First-principles data

crystal, system, method, remark, result
clean RuAl(110) slab, "surface Ru atom (bonded to 6 Al and 4 Ru, and to P of the adsorbate; level with the adsorbate-free surface's top heavy atom; one of 2 alike) beside reacted PCl3 (split into P (on Al and Ru) and 3 × Cl (on Al and Ru)), adsorbate coverage of 1.00 per nm²", PBEsol ΔSCF on r2SCAN+rVV10 geometries, "its lab check passed, but had no case like this; its calibration, in a metal, may not carry over; other products may be lower", "Ru 3d5/2 binding energy (referenced to the Fermi level, calibrated to one measured line) 279.01 eV"
clean Ru(0001), "surface Ru atom (bonded to H and 9 Ru; level with the adsorbate-free surface's top heavy atom) beside intact adsorbed SiHMe3, adsorbate coverage of 0.99 per nm²", PBEsol ΔSCF on r2SCAN+rVV10 geometries, "its lab check passed, but had no case like this; at best metastable, as a reacted form is lower", "Ru 3d5/2 binding energy (referenced to the Fermi level, calibrated to one measured line) 279.72 eV; Ru 3d5/2 binding energy shift relative to the substrate peak -0.27 eV"